Formula	Symmetry	Case	Theory	Remark	Result
YInTeSe	R3m	neutral Te vacancy (V$_{\mathrm{Te}}$), 28-atom cell	PBEsol	-	average outward movement of the atoms coordinating the defect site -0.478 Å; largest host-atom relaxation distance 1.002 Å
4H-Ge (0001) surface	-	20.0 Å film, hydrogen-capped	MS2	-	conduction band minimum below the vacuum level 4.23 eV
ZrMoN$_{2}$	P$\bar{6}$m2	-	PBEsol	-	a-axis length 2.940 Å; c 5.824 Å; density ρ 8.197 g cm⁻³; average nearest-neighbor distance 2.192 Å; minimum nearest-neighbour distance 2.145 Å
Sb$_{2}$NbAsO$_{10}$	Amm2	-	PBEsol	-	hole conductivity effective mass (directional harmonic mean) 1.855 m_e
CoIr	P4/mmm	-	PET-OMat-S (machine-learned potential)	doubtful: the cell and its end members may not have kept one structure	ΔE$_{mix}$ vs. Fm$\bar{3}$m Ir and Fm$\bar{3}$m Co 25.03 meV atom⁻¹
IrRhAl$_{4}$	I4/mmm	neutral N interstitial (N$_{\mathrm{i}}$), 24-atom cell	PBE	-	near-Fermi-level density of states (DOS, window half-width ≈ 0.4 eV) 0.311 states/eV per atom
chalcopyrite CuInSe2	I-42d	(110) surface, 6.1 Å film	r2SCAN	-	average nearest-neighbor distance 2.413 Å; height difference between the highest and lowest nuclei in the film 4.538 Å; minimum nearest-neighbour distance 2.336 Å
TiNb (100) surface	Cmmm	4.9 Å film	SevenNet-0 (machine-learned potential)	-	surface energy γ 2.12 J/m2
HfTa$_{2}$WO$_{8}$	P$\bar{1}$	-	PBEsol	-	mean atomic volume 11.7 Å³/atom
NbPdSi	Pnma	(001) surface, 7.5 Å film	PBE	-	average nearest-neighbor distance 2.532 Å; height difference between the highest and lowest nuclei in the film 5.889 Å; minimum nearest-neighbour distance 2.445 Å
MnPdNiAl (110) surface	P4mm	4.2 Å film	PBE	-	average nearest-neighbor distance 2.468 Å; height difference between the highest and lowest nuclei in the film 2.327 Å; minimum nearest-neighbour distance 2.427 Å
AlGa$_{5}$P$_{6}$ (010) surface	Cm	5.8 Å film	revPBE+D3(BJ)	-	E$_{vac}$ − E$_{VBM}$ 5.47 eV
Al$_{2}$In$_{2}$Sb$_{3}$N	Cmm2	-	rev-vdW-DF2	doubtful: this method may have relaxed the cell to another structure than the given one	near-Fermi-level density of states (DOS, window half-width ≈ 0.4 eV) 0.312 states/eV per atom
Sr$_{2}$TiNbO$_{6}$	I4/m	Ca incorporated on the Sr sublattice (Ca$_{\mathrm{Sr}}$), 1 in 6	SCAN	-	near-Fermi-level density of states (DOS, window half-width ≈ 0.4 eV) 0.219 states/eV per atom
Mg$_{3}$S$_{2}$Te	P3m1	Sb incorporated on the Mg sublattice (Sb$_{\mathrm{Mg}}$) (next to 1 S and 3 Te), 1 in 12	LDA	doubtful: it includes the strain energy of another functional's geometry	ΔE$_{sub}$ 3.48 eV
Cr$_{2}$SbTe (11$\bar{2}$0) surface	P$\bar{6}$m2	8.0 Å film	PBEsol	-	near-Fermi-level density of states (DOS, window half-width ≈ 0.2 eV) 0.561 states/eV per atom; spin polarization near E$_{F}$ 26.22 %; largest atomic spin magnetic moment 3.248 μB